Simulation summary

| compound | symmetry | case | functional | remark | result |
|---|---|---|---|---|---|
| Tb-substituted m-phase HfO2 (P21/c) with a Tb cation fraction of 6.25% and a compensating O-vacancy fraction of 1.56% | - | stress-free, one quasi-random Hf30Tb2O63 cell | r²SCAN | not checked against measurements | energy relative to the polar Pca21 phase -50.1 meV per formula unit |
| monoclinic IGZO | P2/m | V_Zn-Sn_Ga, with its cations ordered, net spin 1 μB at charge +2 and 0 μB at charge +1 | DD-r²SCAN | one charge is never the lowest (negative U); such barriers missed their lab check, and real ones can be far lower | classical capture barrier from the configuration-coordinate curves (electron capture at charge +2) 0.11 eV; Marcus capture barrier (electron capture at charge +2) 0.13 eV; Marcus capture barrier (hole capture at charge +1) 0.00 eV |
| cubic cerium dioxide | - | Sc_Ce center, net spin 1 μB at charge 0 and 0 μB at charge -1 | HISS | the carrier changes its orbital on the way; such barriers missed their lab check, and real ones can be far lower | classical capture barrier from the configuration-coordinate curves (electron capture at charge 0) 0.33 eV; Marcus capture barrier (electron capture at charge 0) 0.45 eV; Marcus capture barrier (hole capture at charge -1) 0.01 eV |
| monoclinic tungsten(VI) oxide | P21/c | Br_O center, on the 4e site with 2 W neighbours at a mean 1.97 Å, in the growth that favours it most, with chemical potentials relative to the elements of -1.08 eV for Br and -2.3 eV for O | r²SCAN with HSE06 band edges + a hydrogenic model with r²SCAN's band mass | not checked against measurements | formation energy with Fermi level at valence band top (charge 0) 2.58 eV |
| a-InGaZnO (In:Ga:Zn = 2:3:1) | - | In atom (with a share of the trapped electrons; neighbours O at 2.19, 2.20, 2.26, 2.28 and 2.44 Å; nearest metal Ga at 3.07 Å; 1.91 Å from the defect) at an O vacancy (charge 0; the missing O was bonded to 2 In and 2 Ga; nearest metals Ga at 1.7 Å, In at 1.9 Å, Ga at 2.6 Å, In at 2.7 Å and Ga at 3.6 Å) | r²SCAN | not checked against measurements; a learned potential made the glass; with the core hole its sign may differ | initial-state In 1s binding-energy shift (relative to its element's mean in the defect-free film) 0.26 eV; initial-state In 1s binding-energy shift (relative to the same atom without the defect) 0.46 eV |
| Ga-Zn-O in the amorphous phase (Ga:Zn at. ratio 1:5) | - | Zn atom (with a share of the trapped electrons; neighbours O at 1.99, 2.15 and 2.16 Å; nearest metal Zn at 2.76 Å; 1.79 Å from the defect) at an O vacancy (charge 0; the missing O was bonded to 4 Zn; nearest metals Zn at 1.5 Å, Zn at 1.8 Å, Zn at 1.9 Å, Zn at 2.5 Å and Zn at 3.3 Å) | HSE06 on r²SCAN geometries | such values missed their lab check; a learned potential made the glass | quadrupole coupling C_Q of ⁶⁷Zn 19.5 MHz; field-gradient asymmetry η 0.77 |
| dissociation of adsorbed CH3CH2OH into adsorbed CH2CH2OH and H on the Rh(111) surface precovered with 1.9 MeCp ligands per nm² | - | 1.57 nm² cell | harmonic transition-state theory on r²SCAN+rVV10//rev-vdW-DF2 | the same calculation in rev-vdW-DF2 missed its lab check on clean surfaces' barriers; the slab's lower magnetic state isn't used | log10 of the forward rate constant in s⁻¹ (200 °C) 6.1; log10 of the forward rate constant in s⁻¹ (300 °C) 7.2; log10 of the forward rate constant in s⁻¹ (400 °C) 7.9; log10 of the backward rate constant in s⁻¹ (300 °C, per site at unit coverages) 6.5 |
| reaction Ni(PF3)* → Ni* + PF3* on Ni-terminated δ-Ni2Si(100) (axes b < a < c) precovered with 15.3 Si per nm² | - | 1.05 nm² cell | rev-vdW-DF2 | this method puts whole depositions too far uphill | reaction energy (each species adsorbed separately) 0.79 eV |